Computed values

* LaIrAl (space group P-62m, #189): SevenNet-l3i5 (machine-learned potential) arithmetic mean of the Voigt and Reuss shear moduli 18.32 GPa, aggregate Young's modulus Y (VRH) 51.88 GPa, elastic tensor component C11 116.5 GPa, elastic tensor component C12 84.25 GPa, elastic tensor component C13 98.22 GPa, elastic tensor component C33 154.3 GPa
* Ca2MnBiO6 (space group C2/m, #12), -2.4% uniaxial strain parallel to [010]: r2SCAN lattice constant a 9.568 Å, unit-cell edge length b 5.460 Å, c-axis lattice parameter 5.677 Å, mass density 5.939 g/cc, ⟨dNN⟩ 2.029 Å, shortest O–X distance (X in the first shell) 1.897 Å
* MnRh2In4 (space group P4/mmm): r2SCAN K0 115 GPa
* Nb2SiSTe (space group P3m1, #156): MS2 density of states within about 0.2 eV of the Fermi energy 0.335 states/eV per atom
* PuCo2 (space group Fd-3m, #227): PBEsol (remark: doubtful) lattice constant a 6.920 Å, mass density 14.51 g/cc, ⟨dNN⟩ 2.587 Å; vs experiment: a = 7.075 Å (Cu2Mg type, X-ray diffraction), density = 13.35 g/cm³ (Cu2Mg type, X-ray)
* Be2SnPbBi4 (space group I-4, #82): optPBE-vdW enthalpy of formation 0.21 eV atom⁻¹
* Sr2SnI6 (space group R-3m, #166): r2SCAN (remark: doubtful: it includes the strain energy of another functional's geometry) enthalpy of formation -1.63 eV atom⁻¹
* Ta5S8 (space group C2/m, #12), P = 3 GPa: r2SCAN+D3(BJ) density of states within about 0.4 eV of the Fermi energy 0.305 states/eV per atom
* B2 MgLa (space group Pm-3m, #221): HSE12+SOC elastic tensor component C44 37.27 GPa, Poisson's ratio (Voigt–Reuss–Hill average) 0.227
* KLaSn2O6 (space group P4/mmm, #123), -2.4% uniaxial strain parallel to [100]: SCAN me* 0.24 m_e
* MnIrNiAl (space group Pmmm, #47): LDA lowest zone-centre optic mode frequency (negative when imaginary) 153.2 cm^-1
* Ti2Cu7 (space group Fmmm, #69): r2SCAN lowest zone-centre optic mode frequency (negative when imaginary) 77.00 cm^-1